r²SCAN+rVV10 run on α-cristobalite SiO2(101) with 4.9 single silanols per nm², band of the Si-O stretch of OH bonded to Si (one mode per cell) at the reacting site after the step O-MoCl4* + H2S → O-MoCl3(SH)* + HCl (earlier: MoCl5 binds at O-H and loses Cl as HCl), 1.6 nm² cell (remark: not checked against measurements; the product may have lower forms) finished: out-of-plane IR intensity per cell = 9.4 km/mol